First-principles data

monoclinic indium gallium zinc oxide (space group P2/m), Si–vacancy defect pair (Si_Ga–V_Ga), Ga and Zn ordered in rows, charge -1, spin 1/2, about C1 symmetry, nucleus: In with 6 O at 2.09 to 2.29 Å, 4.83 Å from the atom with the most spin by PBEsol on HSE06 geometries (remark: this charge is never the stable one; the isotropic part lacks core polarization) → Fermi contact hyperfine parameter a of ¹¹⁵In -26.8 MHz, axial component of the ¹¹⁵In hyperfine tensor, (A∥ − a_iso)/2 0.95 MHz
bixbyite diindium trioxide (space group Ia-3), Co dopant on an In site (Co_In), charge +1, spin 1/2, on the In site with 6 O at a mean 2.18 Å, about S6 symmetry, nucleus: In with 6 O at 2.14 to 2.23 Å, 6.35 Å from the atom with the most spin, mean of 6 alike by HSE (remark: the isotropic part lacks core polarization) → Fermi contact hyperfine parameter a of ¹¹⁵In 1.59 MHz, axial component of the ¹¹⁵In hyperfine tensor, (A∥ − a_iso)/2 0.07 MHz